Simulation summary

PBEsol run on IrRh2Ni2Al5 in R3m, Si incorporated on the Al sublattice (next to 1 Ir, 1 Ni and 6 Rh), 20% Si substitution finished: density of states N(E) averaged over approximately EF ± 0.4 eV = 0.356 states/eV per atom
PBEsol run on Cu4In3Sn in Pmm2 finished: density of states N(E) averaged over approximately EF ± 0.4 eV = 0.312 states/eV per atom